compound	case	method	remark	ICOHP(Cl-Ga), mean for added Cl bonded to 1 Ga [eV]	⟨ICOBI⟩(Cl–Ga), added Cl, CN_Ga = 1
GaN(0001) after 3.8 HCl per nm² adsorb on a surface having three Ga–OH and one Ga–H2O per four top-layer Ga atoms	1.05 nm² supercell	r²SCAN+rVV10	a rebuilt layer, which a real surface needn't reach; from a provisional projection; the polar slab has an unscreened field; the starting surface has a lower form	-6.71	0.84